| Crystal | Space group | Theory | Remark | Result |
|---|---|---|---|---|
| CrCa₃N₄ | Pnma | r2SCAN+SOC | - | thermopower S (undoped, T = 900 K) -32 μV K⁻¹ |
| PtGe₂Te₂Se₂ | C2/m | r2SCAN+SOC | The undoped crystal's own electrons and holes change the coefficient by 10 μV/K or more up to 10¹⁸ per cm³ at 300 K, up to 10¹⁹ at 600 K and up to 10²⁰ at 900 K, and the second set's often at heavier doping and lower temperature too. Those values, of which some even have their sign reversed, hang on the gap, and on giving electrons and holes the same relaxation time. r2SCAN usually makes a gap too narrow. HSE06 gives these bands a gap of 0.40 eV | S (undoped, highest-σ direction, 300 K) -102 μV K⁻¹; S (undoped, highest-σ direction, 600 K) -48 μV K⁻¹; S (undoped, highest-σ direction, 900 K) -38 μV K⁻¹; undoped Seebeck coefficient along the second-best conducting direction at room temperature -94 μV K⁻¹; undoped Seebeck coefficient along the second-best conducting direction at 600 K -19 μV K⁻¹; undoped Seebeck coefficient along the second-best conducting direction at 900 K -1 μV K⁻¹ |
| Al₂Fe₃Si₄ | Cmcm | r2SCAN+SOC | The undoped crystal's own electrons and holes change the coefficient by 10 μV/K or more up to 10²¹ per cm³ at 300 K, up to 10²¹ at 600 K and up to 10²¹ at 900 K, and the second set's often at heavier doping and lower temperature too. Those values hang on the overlap, and on giving electrons and holes the same relaxation time | thermopower S (undoped, c direction, 300 K) 8 μV K⁻¹; thermopower S (undoped, c direction, 600 K) 7 μV K⁻¹; thermopower S (undoped, c direction, 900 K) 3 μV K⁻¹ |
| Sc₄GeTe₄ | C2/m | r2SCAN+SOC | The undoped crystal's own electrons and holes change the coefficient by 10 μV/K or more up to 10²⁰ per cm³ at 300 K, up to 10²⁰ at 600 K and up to 10²⁰ at 900 K, and the second set's often at heavier doping and lower temperature too. Those values, of which some even have their sign reversed, hang on the overlap, and on giving electrons and holes the same relaxation time. r2SCAN can close a real gap. HSE06 gives these bands no gap | thermopower S (undoped, T = 300 K) -21 μV K⁻¹; thermopower S (undoped, T = 600 K) -31 μV K⁻¹; thermopower S (undoped, T = 900 K) -34 μV K⁻¹ |
| Ag₂SrSiSe₂S₂ | C2 | HSE06+SOC | - | thermopower S (undoped, T = 900 K) -158 μV K⁻¹ |
| InTlS₂-III | - | r2SCAN+SOC | The undoped crystal's own electrons and holes change the coefficient by 10 μV/K or more up to 10¹⁸ per cm³ at 600 K and up to 10¹⁹ at 900 K, and the second set's often at heavier doping and lower temperature too. Those values hang on the gap, and on giving electrons and holes the same relaxation time. r2SCAN usually makes a gap too narrow. HSE06 gives these bands a gap of 0.82 eV | intrinsic a-axis thermopower at room temperature -765 μV K⁻¹; intrinsic a-axis thermopower at 600 K -408 μV K⁻¹; intrinsic a-axis thermopower at 900 K -290 μV K⁻¹; thermopower S (undoped, c direction, 300 K) 491 μV K⁻¹; thermopower S (undoped, c direction, 600 K) 274 μV K⁻¹; thermopower S (undoped, c direction, 900 K) 205 μV K⁻¹ |
| SnHgAg₂Te₂S₂ | C2 | r2SCAN+SOC | The undoped crystal's own electrons and holes change the coefficient by 10 μV/K or more up to 10¹⁸ per cm³ at 300 K, up to 10¹⁹ at 600 K and up to 10²⁰ at 900 K, and the second set's often at heavier doping and lower temperature too. Those values, of which some even have their sign reversed, hang on the gap, and on giving electrons and holes the same relaxation time. r2SCAN usually makes a gap too narrow. HSE06 gives these bands a gap of 0.58 eV | S (undoped, highest-σ direction, 300 K) -214 μV K⁻¹; S (undoped, highest-σ direction, 600 K) -126 μV K⁻¹; S (undoped, highest-σ direction, 900 K) -96 μV K⁻¹; undoped Seebeck coefficient along the second-best conducting direction at room temperature -226 μV K⁻¹; undoped Seebeck coefficient along the second-best conducting direction at 600 K -130 μV K⁻¹; undoped Seebeck coefficient along the second-best conducting direction at 900 K -109 μV K⁻¹ |
| AuAgF₄ | I4/mcm | r2SCAN+SOC | The undoped crystal's own electrons and holes change the coefficient by 10 μV/K or more up to 10¹⁹ per cm³ at 900 K, and the second set's often at heavier doping and lower temperature too. Those values hang on the gap, and on giving electrons and holes the same relaxation time. r2SCAN usually makes a gap too narrow. HSE06 gives these bands a gap of 2.66 eV; The holes are so heavy that they may hop rather than move in bands, which the calculation assumes | intrinsic a-axis thermopower at 600 K -272 μV K⁻¹; intrinsic a-axis thermopower at 900 K -195 μV K⁻¹; thermopower S (undoped, c direction, 600 K) -946 μV K⁻¹; thermopower S (undoped, c direction, 900 K) -676 μV K⁻¹ |